{"compound": "Li₆B₄O₉", "space_group": "P2₁/c", "method": "DFT-r2SCAN", "energy separation between the two highest valence bands [eV]": 0.00}
{"compound": "AgAlBr₂Cl₂", "space_group": "P1", "method": "r2SCAN+rVV10", "energy separation between the two highest valence bands [eV]": 0.07}
{"compound": "Cs₃Cd₂Cl₄F₃", "space_group": "Imm2", "method": "r2SCAN+rVV10", "energy separation between the two highest valence bands [eV]": 0.03}
{"compound": "Fr₃(HSeO₄)(SeO₄)", "space_group": "Cm", "method": "DFT-r2SCAN", "energy separation between the two highest valence bands [eV]": 0.02}
{"compound": "SrLaON", "space_group": "R3m", "method": "DFT-r2SCAN", "energy separation between the two highest valence bands [eV]": 0.00}
{"compound": "TiSiTe₆", "space_group": "C2/m", "method": "r2SCAN+rVV10", "energy separation between the two highest valence bands [eV]": 0.17}
{"compound": "C₈H₈N₂O₂S₄Zn", "space_group": "P1̄", "method": "r2SCAN+rVV10", "energy separation between the two highest valence bands [eV]": 0.00}
{"compound": "BaRh₄Se₈", "space_group": "C2/m", "method": "DFT-r2SCAN", "energy separation between the two highest valence bands [eV]": 0.03}
{"compound": "Li₆AsP", "space_group": "P6̄m2", "method": "DFT-r2SCAN", "energy separation between the two highest valence bands [eV]": 0.00}
{"compound": "Ag₂B₄O₇", "space_group": "P1̄", "method": "DFT-r2SCAN", "energy separation between the two highest valence bands [eV]": 0.00}
{"compound": "YAgO₂", "space_group": "Pnma", "method": "DFT-r2SCAN", "energy separation between the two highest valence bands [eV]": 0.46}
{"compound": "NaMg₄P₃", "space_group": "R3̄m", "method": "DFT-r2SCAN", "energy separation between the two highest valence bands [eV]": 0.00}
{"compound": "HgCd₂Se₂S", "space_group": "Cmc2₁", "method": "r2SCAN+rVV10", "energy separation between the two highest valence bands [eV]": 0.00}
{"compound": "C5H8N6O", "space_group": "P-1", "method": "r2SCAN+rVV10", "energy separation between the two highest valence bands [eV]": 0.05}
{"compound": "BeGeAsP", "space_group": "Cc", "method": "DFT-r2SCAN", "energy separation between the two highest valence bands [eV]": 0.01}
{"compound": "Cu₂MgIn₂S₅", "space_group": "Cm", "method": "DFT-r2SCAN", "energy separation between the two highest valence bands [eV]": 0.17}
{"compound": "CsLiIn₂Br₈", "space_group": "R32", "method": "r2SCAN+rVV10", "energy separation between the two highest valence bands [eV]": 0.00}
{"compound": "BN", "space_group": "F-43m", "method": "DFT-r2SCAN", "energy separation between the two highest valence bands [eV]": 0.00}
{"compound": "Nd₂Mo₄O₁₅", "space_group": "P1̄", "method": "DFT-r2SCAN", "energy separation between the two highest valence bands [eV]": 0.00}
{"compound": "Sr2ZnSb2", "space_group": "Cmc21", "method": "r2SCAN+rVV10", "energy separation between the two highest valence bands [eV]": 0.01}
{"compound": "Sn₇GeO₁₆", "space_group": "Immm", "method": "DFT-r2SCAN", "energy separation between the two highest valence bands [eV]": 0.51}
{"compound": "Cs₂GeSe₄", "space_group": "C2/m", "method": "r2SCAN+rVV10", "energy separation between the two highest valence bands [eV]": 0.23}
{"compound": "Rb₅Br₄F", "space_group": "I4", "method": "r2SCAN+rVV10", "energy separation between the two highest valence bands [eV]": 0.00}
{"compound": "Tl₂SeCl₂F₄", "space_group": "I4/mmm", "method": "DFT-r2SCAN", "energy separation between the two highest valence bands [eV]": 0.43}
{"compound": "C₅H₁₁N₁₃O₇", "space_group": "P1̄", "method": "r2SCAN+rVV10", "energy separation between the two highest valence bands [eV]": 0.13}
{"compound": "Rb₂Au₂P₂S₆", "space_group": "C2/m", "method": "r2SCAN+rVV10", "energy separation between the two highest valence bands [eV]": 0.16}
{"compound": "Sc₂O₂(SeO₃)", "space_group": "P2₁/c", "method": "DFT-r2SCAN", "energy separation between the two highest valence bands [eV]": 0.00}
{"compound": "SbF₃", "space_group": "C2/m", "method": "r2SCAN+rVV10", "energy separation between the two highest valence bands [eV]": 0.35}
{"compound": "LiBr·H₂O", "space_group": "Cmcm", "method": "DFT-r2SCAN", "energy separation between the two highest valence bands [eV]": 0.00}
{"compound": "C₁₁H₁₂ClNO₄", "space_group": "P1̄", "method": "r2SCAN+rVV10", "energy separation between the two highest valence bands [eV]": 0.03}
{"compound": "C₂₀H₁₄Cl₆Hg₃N₄", "space_group": "P1̄", "method": "r2SCAN+rVV10", "energy separation between the two highest valence bands [eV]": 0.02}
{"compound": "Ca₂WN₃", "space_group": "P1̄", "method": "DFT-r2SCAN", "energy separation between the two highest valence bands [eV]": 1.63}